Computed values

PBE0-D3(BJ) on r2SCAN+rVV10 geometries predicts that one Cl2 molecule in low-density a-SiO₂ (remark: not checked against measurements; the glass is a bond-switching model) has an energy barrier for permeation from the gas phase to the highest saddle point on the most favourable path through the glass, median across 5 simulation cells of -0.09 eV and a median diffusion barrier over 5 cells (highest point on the lowest-barrier path through the glass, relative to the lowest-energy site) of 0.41 eV.
hybrid DFT (HSE06) gives an O vacancy holding two H (charge +1; as two H on metals; the missing O was bonded to 2 In and 1 Zn; nearest metals Zn at 1.8 Å, In at 2.1 Å, In at 2.2 Å, In at 3.2 Å and In at 3.4 Å) in a-InZnO (In:Zn = 1:1) (remark: not checked against measurements; a learned potential made the glass; the structure isn't a minimum in HSE06) an excess energy over the mean of the next higher and next lower charge states (positive means never the ground state) of 2.46 eV.
RPBE ΔSCF on r2SCAN+rVV10 geometries gives a B atom (bonded to 3 H, and to 2 Ni and Al of the surface) of intact adsorbed BH3 on clean NiAl(110) (coverage 1.08 × 10¹⁴ cm⁻²) (remark: its lab check passed, but had no case like this) a B 1s binding energy (referenced to the Fermi level, calibrated to one measured line) of 188.44 eV.
HSE06-D3(BJ)//r2SCAN+rVV10 predicts that the reaction SiH2Cl2(g) → SiH2Cl* + Cl* (dissociative adsorption; SiH2Cl goes to the Ge atom and Cl to the Si atom) at two bonded surface atoms (bare Si and bare Ge) on otherwise hydrogen-covered silicon (110) surface (1.25 nm² simulation cell) (remark: not checked against measurements) has an adsorption energy of the reactant before it reacts (negative values mean binding) of -0.51 eV and an E(product) − E(separated reactants) of -2.24 eV.
ωB97M-V without VV10//ωB97X-D3(BJ) gives gaseous Hf(NMe2)2(OH)2 (name: bis(dimethylamido)dihydroxohafnium) (remark: not checked against measurements) a mean static electronic polarizability ⟨α⟩ of 17.8 Å^3.
ωB97M-V//r2SCAN+rVV10 gives Ti(OMe)4 adsorbed on β-Si3N4(0001) with 6.0 NH2 and 6.0 NH per nm² (molecular adsorption, coverage 0.67 nm⁻²) (remark: not checked against measurements; counts from the monomer, though the vapour can be largely dimers) an adsorption energy, defined as E(adsorbate/surface) − E(surface) − E(free adsorbate) of -1.00 eV.
transition-state theory on r2SCAN+rVV10 predicts that (cyclopentadienyl)trimethoxohafnium adsorbed on a full inhibitor layer of bis(dimethylamino)dimethylsilane (bound by SiMe2(NMe2)2 + H* → SiC4H12N* + C2H7N; 1.7 per nm²), less one molecule per cell, on a-HfO₂ (6.7 OH/nm²) (1.19 nm² periodic slab model) (remark: not checked against measurements; one patch of a glass that a learned potential made; with estimated vibrations) has an activation energy for molecular desorption from the Arrhenius equation at 250 °C of 1.99 eV, a log10(ν_des / s⁻¹) for desorption of the intact molecule at 250 °C of 24.1, a log10 of the rate constant for non-dissociative desorption in s⁻¹ at 150 °C of 0.4, a log10 of the rate constant for non-dissociative desorption in s⁻¹ at 250 °C of 4.9 and a log10 of the rate constant for non-dissociative desorption in s⁻¹ at 350 °C of 8.0.
B2GP-PLYP-D3(BJ)//ωB97X-D3(BJ) gives the gas-phase dissociative ionization e⁻ + SnHBr2 → SnBr2⁺ + H + 2 e⁻ (remark: not checked against measurements) an E_th (thermochemical, 0 K) of 10.43 eV.
RPBE//rev-vdW-DF2 predicts that (CH₃)₂NNH₂(ad) → CH₃N(CH₂)NH₂(ad) + H(ad) on EtCp/Ru(0001) (EtCp precoverage 1.9 × 10¹⁴ cm⁻²) (periodic surface cell of 1.59 square nanometres) (remark: the clean surface's cell may differ in width) has a ΔΔE_TS (covered − clean, each vs. gas phase) of 1.16 eV.
r2SCAN-D4//ωB97X-D3(BJ) predicts that the gas-phase dissociative ionization e⁻ + WCp(CO)2(NO) → WCp(CO)(NO) + CO⁺ + 2 e⁻ (remark: not checked against measurements; a ground state's spin is unsure) has an E_th (thermochemical, 0 K) of 16.75 eV.
HSE06 + Boltzmann transport with a constant mean free path predicts that InCu₄Y (space group F4̄3m, #216) (DFT-r2SCAN optimised crystal structure) (remark: the same calculation in r2SCAN missed its lab check; its Fermi surface is small, so slight doping could change this greatly) has a 1/(e·abs(mean R_H)) at 295 K of 0.0215 ×10²² cm⁻³ and a carrier Hall mobility normalised to a mean free path of 1 nm at 295 K of 4.53 cm²/Vs.
rev-vdW-DF2 gives the surface reaction CH₃CCH₃(ads) → CH₃CCH₂(ads) + H(ads) on C49-TiSi₂(021) with Si termination (lattice parameters a < c < b) a length of the breaking C-H bond in the transition state of 1.53 Å, a magnitude of the imaginary frequency at the transition state in the rigid-slab approximation of 590 cm-1, a net charge on the adsorbate at the saddle point (Bader partitioning) of -1.18 e and a zero-point energy correction to the forward activation energy of -0.15 eV.
RPBE on r2SCAN geometries predicts that the recoil ejection of Si from the surface of H-passivated Si(111) (one H per top-layer Si) (kick along the outward normal to the Si atom, which has 4 Si-Si bonds to the surface and lies 2.26 Å below the highest atom, 1.15 nm² cell at 0 K) (remark: the same calculation in r2SCAN missed its lab check on differences between elements' cohesive energies) has an E_removal (neutral Si to infinite separation, unrelaxed) of 8.40 eV.
LAK on r2SCAN geometries gives an In atom (bonded to 5 O; 2.01 Å from the defect) at an O vacancy (charge +2; the missing O was bonded to 4 In; nearest metals In at 2.0 Å, In at 2.2 Å, In at 2.5 Å, Ga at 3.2 Å and In at 3.5 Å) in amorphous In-Ga oxide (In:Ga = 1:2) (remark: such values missed their lab check, which had only other elements; a learned potential made the glass; includes a lasting rearrangement of the glass) a C_Q (e²qQ/h) of ¹¹⁵In of -171 MHz.
hybrid DFT (HSE06) gives interstitial H near the interface of amorphous SiO2 on amorphous InGaZnO4 (model 2) (1.5 Å into the amorphous SiO2 from interface 1, bonded to 1 O at charge +1, bonded to 1 O at charge -1) (remark: one site in one model; one charge is only metastable; includes a wider rearrangement of the stack; the H stays a proton, with its electrons on the stack's own atoms; this method missed its lab check; includes rebonding) a vertical CTL (-1 → 0) referenced to the VBM of a-InGaZnO₄ of 1.02 eV, a relaxation energy after the vertical transition from charge -1 to 0 of 1.62 eV and a ΔQ = (Σ m_i ΔR_i²)^½ between charge states 0 and -1 of 12.1 amu^½ Å.
rev-vdW-DF2//r2SCAN+rVV10 predicts that the reaction NH3(g) + CH3* → NH2* + CH4(g) (exchange with a surface group; the molecule's H atom bonds to the surface group's C atom, and the rest of the molecule stays on the surface) at a surface Ga atom on (0001) surface of GaN, hydrogen-terminated away from the reaction site (3/4 ML H, with an H-terminated Ga neighbour, 1.05 nm² supercell) (remark: not checked against measurements; includes a rearrangement after desorption) has an energy required to desorb the gaseous product of -0.17 eV.
RPBE on rescaled rev-vdW-DF2 geometries predicts that Cl substituting for one Co atom at a depth of 4.1 Å in Al/Co-terminated CoAl(110) (remark: the same calculation in rev-vdW-DF2 missed its lab check on pure metals) has a substitutional defect formation energy E_f (Cl source: gaseous HCl − ½ H₂, Co sink: ferromagnetic solid Co) of 5.34 eV.
RPBE gives Al–vacancy pair on the Cu sublattice in AlCu₃ (space group Pmmn, #59) (a < b setting) (remark: the same calculation in r2SCAN missed its lab check on diffusion in compounds; a lower path may exist) a migration energy along a of 0.71 eV, a Q_a (E_f + E_m), stoichiometric crystal at 300 °C of 1.87 eV, a migration barrier along the a axis relative to the lowest metastable state on the path of 0.65 eV, an activation energy for migration along [010] of 0.69 eV, an activation energy Q for diffusion ∥ b, defect formation energy plus migration barrier, stoichiometric compound at 300 °C of 1.85 eV and a migration barrier along the b axis relative to the lowest metastable state on the path of 0.62 eV.
DFT (r2SCAN) predicts that a Ga atom (bonded to 5 O; 2.71 Å from the defect) at interstitial H (charge +1; as a hydroxyl; nearest metals Ga at 2.5 Å, Zn at 2.5 Å, Ga at 2.7 Å, Ga at 3.4 Å and In at 3.4 Å) in melt-quenched amorphous InGaZnO₄ (quench rate 270 K/ps) (remark: such values missed their lab check; a learned potential made the glass) has a ⁷¹Ga quadrupole coupling C_Q (eQV_zz/h) of -9.9 MHz and an electric field gradient asymmetry parameter of 0.82.
ωB97M-V//r2SCAN+rVV10 gives the ligand transfer F* + SiCl2(CH3)2 → Cl* + SiFCl(CH3)2, which hands Cl to a top La atom (originally bonded to 9 F) on (0001) facet of LaF₃ (in-plane supercell area: 1.33 nm2) (remark: not checked against measurements; other bonds change too) an energy of reaction between the separated reactants and the separated products of -0.62 eV, a ΔE from separated reactants to adsorbed products, prior to desorption of -1.45 eV and an E_des(product) of 0.83 eV.
PBEsol on r2SCAN+rVV10 geometries predicts that Si substituting for Al at the 180° domain wall on (101̄0) in wurtzite AlN (IDB*-type zigzag wall, -2% biaxial c-plane strain, defect charge +1, wall area per defect 92 Å², migration under a flat-wall constraint) (remark: not checked against measurements; uncorrected for its images' field, which can attract the wall) has a ΔE‡ of the domain-wall step through the defect, easier direction of 3.981 eV, an energy barrier for the domain wall to step through the defect in the harder direction of 4.104 eV, a ΔE_barrier for the DW to pass the defect, overall, easier direction of 3.996 eV and a highest overall energy barrier for domain-wall motion past the defect in the harder direction of 4.104 eV.
DFT (r2SCAN) gives an As dangling bond (backed by two Ga) with added Cl near the interface of Al2O3 on As-terminated GaAs(001) (0.7 Å into the GaAs from interface 1, the upper As-terminated (001) face of GaAs against Al2O3) (remark: one site in one model; shallow levels aren't counted; a lower structure may be missing; the passivant doesn't stay bonded at the defect; the defect moves or rebonds away from this site) a q (E_VBM ≤ E_F ≤ E_CBM, GaAs) of 0.00 e.
DFT (r2SCAN) gives a Zn atom (neighbours O at 1.93, 1.99, 1.99, 2.12 and 2.45 Å; nearest metal Zn at 2.86 Å; 5.49 Å from the defect) at an O vacancy holding one H (charge 0; as H on metal; the missing O was bonded to 1 In and 3 Ga; nearest metals Ga at 1.7 Å, In at 2.2 Å, Ga at 2.3 Å, Ga at 2.4 Å and Ga at 3.0 Å) in a-InGaZnO (In:Ga:Zn = 1:3:2) (remark: a learned potential made the glass; this form is never the stable one in HSE06) a l = 0 component of the spin population in the atom's PAW augmentation sphere of 0.002 electrons, a p spin population ρ_p inside the atom's PAW sphere of 0.002 electrons and a d spin density integrated over the atom's PAW sphere of 0.002 electrons.
LC-ωPBE-D3(BJ)/SMD//B3LYP-D4 gives the breaking of the Si–O bond by an aqueous HF₂⁻ ion in a Si(NH₂)₂(OH)-OSiH₃ cluster representing silicon oxynitride (explicit solvation by 3 further H2O, 1 mol dm⁻³ etchant, by an associative mechanism) (remark: this method missed its lab check; the change with temperature is unreliable; probably overstates the barrier, as another protonated group would leave first) a base-10 logarithm of the per-bond Eyring rate in s⁻¹ at 80 °C and an etchant concentration of 1 mol L⁻¹ of 1.6.